Calculated properties

We ran PBE0-D3(BJ)/SMD//B3LYP-D4 with no outer waters on [NiF(H$_2$O)$_5$]+ + F- = [NiF$_2$(H$_2$O)$_4$] + H$_2$O (aqueous) (remark: the same calculation in ωB97M-V/SMD missed its lab check; the method's mean absolute error on like measurements is 8.8 log units) and found that its log10 K$_{assoc}$ at T = 25 °C is 10.2.

We ran PBE0-D4//rev-vdW-DF2 on solid CH3NOSi (SMILES O=C=N[SiH3]) (molecular crystal, space group Pnma, 4 formula units per primitive cell) (remark: the same calculation in rev-vdW-DF2 missed its lab check on differences between like compounds; melting and decomposition are ignored; a very soft mode may overstate the entropy and pressure) and found that its log10 of the -150 °C saturation vapor pressure in Pa is -3.3, its log10 of the -100 °C saturation vapor pressure in Pa is 1.9, its log10 of the -50 °C saturation vapor pressure in Pa is 4.7, its log10 of the 25 °C saturation vapor pressure in Pa is 7.2 and its subl. temp. (VP = 1 mmHg) is 176 K.

When the initial uptake of MoO2Cl2 with no inhibitor on pair of bare Mo(110) and, as its reference, amorphous Ta$_2$O$_5$ with 4.7 OH/nm² (precursor at 10 Pa) is calculated with transition-state theory on r2SCAN+rVV10 (no better than guessing on published processes) (remark: this method missed its lab check on sticking probabilities; first steps on ideal surfaces, not a film's selectivity; one patch of a glass that a learned potential made; the slab has a lower form; this approach missed its lab check on selectivity; uptake on Mo(110) may be too high; uptake on Ta2O5 may be too high), the log10 of the uptake selectivity for Mo(110) over Ta$_2$O$_5$ (ratio of rates) at 250 °C is 0.0, the log10 of the uptake selectivity for Mo(110) over Ta$_2$O$_5$ (ratio of rates) at 400 °C is 0.0 and the log10 of the uptake selectivity for Mo(110) over Ta$_2$O$_5$ (ratio of rates) at 550 °C is 0.0.

When the gas-phase reaction Hf(CH3)2Cp2 + SiH(OSiH3)3 → Hf(Si(OSiH3)3)(CH3)Cp2 + CH4 (second reactant: a molecular model of a hydride; surface modeled: silica) is calculated with PBE0-D3(BJ)//ωB97X-D3(BJ) (remark: not checked against measurements), the ΔH$_{rxn}$ at 298 K is -45.8 kJ mol⁻¹.

We ran r2SCAN+rVV10 on the reaction Ag* + Cl* + HNMe2(g) → Ag(NMe2)* + HCl(g) at a top Ag atom (originally bonded to 4 Cl) on (100) surface of AgCl (1.81 nm² cell) (remark: not checked against measurements; includes a rearrangement of the surface; the whole slab distorted, so it may not be the real surface) and found that its reaction energy of the ligand uptake step is 1.51 eV.

We ran r2SCAN+rVV10 on H$_2$S on clean CoSi$_2$(111) with a Si-Co-Si trilayer termination (coverage 0.91 per nm², intact) (remark: at best metastable, as a reacted form is lower in r2SCAN+rVV10) and found that its deformation energy of the surface is 0.34 eV, its adsorbate strain energy (distortion/interaction analysis) is 0.01 eV, its interaction energy of the deformed adsorbate and surface is -1.18 eV, its E$_c$^nl contribution to E$_{ads}$ is -0.20 eV, its change in vibrational zero-point energy (ZPE) due to adsorption is 0.10 eV and its maximum harmonic frequency of the adsorbate is 2503 cm^-1.

When Co diffusing by the vacancy mechanism in tantalum hemicarbide (Ta$_2$C) (P-3m1, No. 164) (on Ta's site, paired with a vacancy of Ta, rich limits set by the pure elements or spontaneous vacancies, ignoring other compounds) is calculated with optB86b-vdW on r2SCAN geometries (remark: the same calculation in r2SCAN missed its lab check; diffusion in real samples may be far faster), the Ta-rich activation energy for diffusion via equilibrium vacancies is 7.69 eV and the C-rich activation energy for diffusion via equilibrium vacancies is 6.70 eV.

When the decomposition of surface-bound Mo(CH$_3$C(CH$_2$)(CH$_3$)N)((CH$_3$)$_3$CN) to adsorbed Mo((CH$_3$)$_3$CN) and CH$_3$C(CH$_2$)(CH$_3$)N fragments on the molybdenum (110) surface is calculated with harmonic transition-state theory on RPBE//rev-vdW-DF2 (remark: a ligand is bound by another atom than usual; the saddle has no imaginary mode on a rigid slab; the barrier may be too low, as DFT didn't follow the whole path), the log10 of the forward rate coefficient in s⁻¹ at 200 °C is 5.0, the log10 of the forward rate coefficient in s⁻¹ at 300 °C is 6.4 and the log10 of the forward rate coefficient in s⁻¹ at 400 °C is 7.5.

When the third intermediate in the aqueous cleavage of the Si-O bond of Si(OSiH3)2(OCH3)-OSiH3 (a cluster model of SiO2) by water (3 further explicit waters, in pure water, associative path; at this point: adduct) is calculated with ωB97M-V/SMD//B3LYP-D4, the Wiberg bond index of the Si–O bond to the leaving group is 0.61, the partial charge on the central Si from IAO population analysis is 1.86 e and the IAO partial charge of the leaving oxygen atom is -1.03 e.

We ran RPBE ΔSCF on r2SCAN+rVV10 geometries on a Si atom (bonded to 3 C and Cl) of gaseous chlorotrimethylsilane (SiMe3Cl) (isolated molecule) and found that its Si 2p3/2 core ionization energy (vacuum-level reference, calibrated using one measured peak) is 106.81 eV and its Si 2p3/2 chemical shift referenced to the silicon atom bonded to 4 H in the free SiH$_4$ molecule is -0.29 eV.

We ran PBE0-D3(BJ) on the gas-phase reaction SiI2 → SiI + I and found that its enthalpy of reaction at 298 K is 272.4 kJ mol⁻¹ and its ΔrS at 298 K, 1 bar is 114 J/(mol K).

When an Al atom (bonded to 5 O at 1.84 to 1.96 Å; 5.8 Å into the amorphous Al2O3 from the interface) in a stack of a-Al$_2$O$_3$/bixbyite In$_2$O$_3$(001) is calculated with HSE06 ΔSCF (remark: atoms' shifts narrowly missed their lab check; one small model of the interface; the frozen core made Al's shifts 12% off in test molecules), the E$_B$ − ⟨E$_B$⟩ for Al 2p (average taken inside the amorphous Al$_2$O$_3$) is 1.08 eV.

When a Ge atom occupying a Sc lattice site (Ge$_\text{Sc}$) in cubic scandium oxide (on the 8a site with 6 O neighbours at a mean 2.12 Å) is calculated with DFT (r2SCAN), the nearest-neighbor Ge-O distance (charge state +1) is 1.94 Å and the distance of the Ge atom from the lattice site, charge +1 is 0.00 Å.

We ran ωB97M-V//ωB97X-D3(BJ) on formation of the ZrCl$_3$⁻ product ion from gas-phase Zr(SiCl$_3$)Cl$_3$⁻ by SiCl$_3$ loss (remark: not checked against measurements; a ground state's spin is unsure) and found that its ΔE$_{diss}$(0 K) is 3.51 eV.

We ran DFT (r2SCAN) on a Zn atom (neighbours O at 1.89, 1.89 and 1.94 Å; nearest metal Zn at 2.94 Å; 2.18 Å from the defect) at an O vacancy (charge +1; the missing O was bonded to 1 In, 1 Ga and 1 Zn; nearest metals Ga at 2.0 Å, Zn at 2.2 Å, In at 2.3 Å, In at 2.9 Å and Zn at 3.2 Å) in amorphous In-Ga-Zn-O (In:Ga:Zn = 2:1:3) (remark: a learned potential made the glass; this form is never the stable one in HSE06) and found that its spin-up minus spin-down s-electron count in the atomic PAW sphere is 0.004 electrons, its p-orbital spin population in the atom's PAW sphere is 0.010 electrons and its d spin density integrated over the atom's PAW sphere is 0.009 electrons.

We ran r2SCAN+rVV10 on the etch step (*Si)2(*SiH)SiH + HF(g) + H2O(g) → (*Si)2(*SiH)SiF + H2(g) + H2O(g) (HF replacing H, with H2O as the proton's relay) on dimer-reconstructed Si(100)-(2×1) surface with each dimer atom capped by one H (1.18 nm² cell) and found that its lower limit of the imaginary vibrational frequency at the transition state is 417 cm^-1.